DFT results

Task: estimate the DFT-PBE result for the cubic gallium antimonide(110) surface (17.6 Å film).
Answer: EA 4.1 eV
Experimentally, the (110) surface of GaSb (F-43m) has an electron affinity of 4.06 eV (single crystal, (110) face, photoelectric threshold minus gap).

Task: estimate the DFT-PBEsol result for the ilmenite zinc metastannate(0001) surface (4.8 Å film).
Answer: EA 4.6 eV

Q: What does DFT (r2SCAN) give for a 2D sheet of GST124 (R3m) (2 layers) (remark: doubtful)?
A: The EA is 5.1 eV.

Q: What does DFT-PBE give for the (010) surface of In2AlPSb2 (Imm2) (8.8 Å film)?
A: The EA is 4.1 eV.

Q: What does PBE+D3(BJ) give for the CSi3(11-20) surface (P3m1) (3.4 Å film)?
A: The EA is 4.4 eV.

Q: What does PBE+D3(BJ) give for a 2D sheet of antimony telluride (R-3m) (3 layers)?
A: The EA is 4.3 eV.

Task: estimate the AM05 result for the AsIn3PSb(100) surface (Imm2) (8.6 Å film).
Answer: EA 3.9 eV

Task: estimate the RPBE+D3 result for a sheet of Ge2SiP3 (Cm) (2 layers).
Answer: EA 4.0 eV

Task: estimate the PBE0@PBE result for the silver thiophosphate(100) surface (Pmn2_1) (7.5 Å film).
Answer: EA 3.0 eV

Task: estimate the DFT-PBE result for the (11-20) surface of wurtzite ZnS (P63mc) (3.8 Å film).
Answer: EA 3.2 eV
Experiment gives ZnS (cubic, F-43m) an electron affinity of 3.9 eV (298 K).

Task: estimate the hybrid DFT (HSE06) result for the (11-20) surface of Pb4SnSe4Te (R3m) (6.5 Å film).
Answer: EA 3.9 eV

Task: estimate the DFT-PBEsol result for the (11-20) surface of In4NP2As (R3m) (8.1 Å film).
Answer: EA 4.5 eV

Q: What does hybrid DFT (HSE06) give for the ordered Sc0.75Al0.25N(11-20) surface (R-3m) (7.8 Å film)?
A: The EA is 2.6 eV.

Task: estimate the PW91 result for a 2D sheet of ordered Sb2S1.5Te1.5 (remark: doubtful).
Answer: EA 5.0 eV

Q: What does DFT-PBE give for the ordered GaP0.8As0.2(100) surface (Imm2) (3.9 Å film)?
A: The EA is 3.7 eV.

Q: What does DFT-PBEsol give for the As2In3P(100) surface (I-4m2) (4.3 Å film)?
A: The EA is 3.7 eV.

Q: What does DFT-PBEsol give for the (11-20) surface of In2Ga3P5 (R3m) (7.9 Å film)?
A: The EA is 4.1 eV.

Task: estimate the HSE06@PBE result for the Al2CS(11-20) surface (P3m1) (8.6 Å film).
Answer: EA 3.0 eV

Q: What does DFT-PBE give for the (010) surface of Si4C3Ge (Cm) (8.1 Å film)?
A: The EA is 4.2 eV.

Q: What does DFT-PBEsol give for the Ba2S3(110) surface (I4_1md) (4.3 Å film)?
A: The EA is 2.6 eV.

Q: What does DFT-PBE give for the ordered Sc0.5In0.5N(010) surface (Pmmn) (4.6 Å film)?
A: The EA is 2.8 eV.

Q: What does RPBE give for the B1 silver chloride(001) surface (11.2 Å film)?
A: The EA is 4.2 eV.
In the lab, AgCl (Fm-3m) shows an electron affinity of 3 eV.

Task: estimate the rev-vdW-DF2 result for a 2D sheet of ordered MoS1.5Se0.5 (Pm) (2 layers) (remark: doubtful).
Answer: EA 4.1 eV

Q: What does optB88-vdW give for a (10-10)-oriented film of zinc oxide (about 11 Å thick)?
A: The EA is 5.0 eV.

Task: estimate the DFT (r2SCAN) result for the cubic lanthanum trihydride(110) surface (5.8 Å film).
Answer: EA 1.4 eV

Task: estimate the HSE06@PBE result for a neutral S antisite on the Se site in a sheet of GaSSeTl (36-atom cell) (remark: doubtful).
Answer: EA 4.7 eV

Task: estimate the hybrid DFT (HSE06) result for a 2D sheet of H2MgO2.
Answer: EA 1.1 eV

Task: estimate the DFT-PBEsol result for the (11-20) surface of InGaNAs (R3m) (5.4 Å film).
Answer: EA 4.5 eV

Q: What does LAK give for a 2D sheet of MoSSe (Pm) (1 layer) (remark: doubtful)?
A: The EA is 4.4 eV.

Q: What does DFT-PBEsol give for the (11-20) surface of InGa2Al2As5 (R3m) (8.1 Å film)?
A: The EA is 4.1 eV.

Q: What does PBE+D3 give for the AlB3N4(11-20) surface (P3m1) (6.8 Å film)?
A: The EA is 3.1 eV.

Task: estimate the DFT-PBEsol result for a 2D sheet of Ge3H (with Cl for the outermost H).
Answer: EA 5.6 eV